DFT-r2SCAN gives the (100) surface of Mn2Fe21B6 (space group Fm-3m) a work function of 4.2 eV. DFT-r2SCAN predicts that the (131) surface of HfZr2C2 (hafnium zirconium carbide) (space group C2/c) has a work function of 3.5 eV. DFT-r2SCAN predicts that the (130) surface of Sc4SnS2 (space group Cmcm) has a work function of 3.6 eV. DFT-r2SCAN predicts that the (221) surface of LaMg3H8 (space group Pm-3m) has a work function of 2.8 eV. DFT-r2SCAN gives the (001) surface of Au2ZrAl (space group Pmmn) a work function of 4.5 eV. DFT-r2SCAN predicts that the (101) surface of Co3Al2B2 (cobalt aluminum boride) (space group Cmmm) has a work function of 4.9 eV. DFT-r2SCAN predicts that the intermetallic Ti2VIn (110) surface (space group Fm-3m) has a work function of 4.3 eV. DFT-r2SCAN predicts that the intermetallic Mn4Fe2Ga3 (01-13) surface (space group P-3m1) has a work function of 4.5 eV. DFT-r2SCAN gives the intermetallic Th2TcAl3 (11-20) surface (space group P63/mmc) a work function of 3.5 eV. DFT-r2SCAN predicts that the titanium monoboride (102) surface (space group Pnma) has a work function of 4.2 eV. DFT-r2SCAN gives the MgCu2-type Al2Sr (331) surface (space group Fd-3m) a work function of 2.9 eV. DFT-r2SCAN predicts that the intermetallic Ti2Fe3Pt3 (112) surface (space group Pmmm) has a work function of 4.8 eV. DFT-r2SCAN gives the (101) surface of Ti5NbC5 (space group C2/m) a work function of 3.9 eV. DFT-r2SCAN predicts that the (01-18) surface of Zr4PbC3 (zirconium lead carbide) (space group R-3m) has a work function of 3.5 eV. DFT-r2SCAN gives the intermetallic MnFe7 (211) surface (space group I4/mmm) a work function of 3.9 eV. DFT-r2SCAN predicts that the hexagonal GaNiMn (0001) surface (space group P63/mmc) has a work function of 3.7 eV.